First-principles data

lanthanum gallium oxide La4Ga6O15 (space group Ima2, orthorhombic) by HSE06 (on a learned potential's structures, which DFT didn't relax again where its forces were small, with any size correction from that potential's own relaxations, and in HSE06's lattice) => HSE06 migration barrier of interstitial Cu along the lowest-energy path 1.417 eV